| formula | symmetry | method | mass density [g/cm³] | E$_{compound}$ − E$_{competing}$ phases [meV per atom] | total density of states (TDOS) at E$_{F}$ [per eV per atom] |
|---|---|---|---|---|---|
| CaAcZn$_{2}$ | Fm$\bar{3}$m, no. 225 | DFT-PBEsol | 6.29 | -15 | 0.63 |